Calculated properties

At the GGA-PBEsol level, cobalt replacing nickel (Co_Ni) in Li₂NiO₃ (space group C2/m) (1 out of 12) (remark: doubtful) shows a computed widest band gap in the vicinity of the Fermi level of 0.463 eV.

According to vdW-DF-cx, gallium replacing tin (Ga_Sn) (next to 3 S) in Sn₂SSe (space group R3m) (1 out of 14) has a computed widest band gap in the vicinity of the Fermi level of 0.245 eV and a computed highest occupied to lowest unoccupied eigenvalue gap of 0.000 eV.

At the r²SCAN+D4 level, a neutral Sr vacancy in Cs2SrCdCl6 (space group Fm-3m) (40-atom cell) shows a computed widest band gap in the vicinity of the Fermi level of 4.805 eV and a computed highest occupied to lowest unoccupied eigenvalue gap of 0.000 eV.

At the HSE level, a 2D sheet of TaMoSe₃Te shows a computed widest band gap in the vicinity of the Fermi level of 1.009 eV and a computed highest occupied to lowest unoccupied eigenvalue gap of 0.533 eV.

At the r²SCAN level, Cd substituting for Hg in HgPo (space group P3121) (8.33% Cd) shows a computed widest band gap in the vicinity of the Fermi level of 0.428 eV and a computed highest occupied to lowest unoccupied eigenvalue gap of 0.428 eV.

At the B3LYP+SOC level, a neutral Se interstitial in HgZnSe2 (space group Pmn21) (32-atom cell) shows a computed widest band gap in the vicinity of the Fermi level of 1.024 eV and a computed highest occupied to lowest unoccupied eigenvalue gap of 1.024 eV.

At the r²SCAN+rVV10 level, sulfur replacing oxygen (S_O) (5-fold site) in Sr₂MgTeO₆ (space group C2/m) (1 out of 24) shows a computed widest band gap in the vicinity of the Fermi level of 3.127 eV and a computed highest occupied to lowest unoccupied eigenvalue gap of 3.127 eV.

At the HSE level, selenium replacing tellurium (Se_Te) (next to 3 Mo) in WMo₃S₂Te₆ (space group Imm2) (1 out of 12) shows a computed widest band gap in the vicinity of the Fermi level of 0.717 eV and a computed highest occupied to lowest unoccupied eigenvalue gap of 0.717 eV.